compound; space group; functional; result
RuRhAs2; Pmn21; anisotropic Eliashberg theory in r2SCAN; superconducting temperature by anisotropic Eliashberg theory in r2SCAN 1.2 K
TiMo; Pm-3m; r2SCAN; formation energy 0.0 eV/atom
ReCuN2; P6_3/mmc; r2SCAN; magnetic moment 0.0 μB/atom
GaScCs2Br6; Fm-3m; an independent-particle absorption spectrum (r2SCAN+rVV10, shifted to HSE06's gap); "birefringence at 589 nm 0.000; refractive index at 589 nm 2.03; computed height of the onset of absorption above the band gap 0.13 eV"